DFT results

We ran HSE06 on a N_O center in monoclinic HfO2 (three-coordinate oxygen site, defect charge -1) and found that its distance between N and its nearest Hf neighbour is 1.98 angstrom, its N–Hf stretching force constant for the nearest Hf atom is 13.4 eV/Å², its separation of nitrogen from its 2nd nearest neighbouring hafnium atom is 2.00 angstrom, its N–Hf stretching force constant for the 2nd nearest Hf atom is 11.0 eV/Å², its interatomic distance r(N–Hf) to the 3rd closest Hf atom is 2.05 angstrom and its N–Hf bond-stretching force constant k (3rd closest Hf atom) is 8.2 eV/Å².